- clean Mo(110), surface Mo atom (bonded to 10 Mo, and to S of the adsorbate; level with the adsorbate-free surface's top heavy atom; one of 4 alike) beside adsorbed atomic S, adsorbed at a surface density of 0.89 × 10¹⁴ per cm²: r²SCAN ΔSCF on r²SCAN+rVV10 geometries core-level Mo 3d5/2 binding energy (from the Fermi level, calibrated to one measured line) 227.82 eV, core-level Mo 3d5/2 binding-energy shift (relative to the substrate's own line) -0.08 eV, initial-state part of the Mo 3d5/2 shift (relative to the substrate's own line) 0.03 eV, final-state (screening) part of the Mo 3d5/2 shift (relative to the substrate's own line) -0.11 eV